- CuV2F12 (space group P-1), sheet, 1 layer: LDA largest spin moment on one atom 0.660 μB
- AgRa2ReO6 (space group Fm-3m): SCAN (remark: doubtful: it includes the strain energy of another functional's geometry) formation energy -2.1 eV/atom
- Pd₅O₈ (space group F4̄3m): r2SCAN highest zone-centre vibration of the computed cell 569.5 cm⁻¹, Poisson's ratio (Hill average) 0.395, longitudinal speed of sound in a polycrystal 5.085 km/s, transverse speed of sound in a polycrystal 2.123 km/s, elastic Debye temperature 306.1 K
- Ir₄Al, (100)-oriented film, ~9 Å slab cut parallel to {310} of the cubic parent structure, with Co occupying the outermost Ir sites: HSE12s magnetic moment 0.4 μB/atom